Calculated properties

We ran TPSS on Ga4AsSb3 (Cm, monoclinic) (remark: doubtful: it includes the strain energy of another functional's geometry) and found that its formation energy is -0.16 eV per atom.
When Sb2SeTe2 (R3m, rhombohedral) is calculated with LDA, the lowest optical phonon at the zone centre (negative if imaginary) is 57.52 cm⁻¹.